Computed values

formula  symmetry  method  electronic density of states at the Fermi level N(E_F) [per eV per atom]
YRh3Si2  Imma  r²SCAN  0.16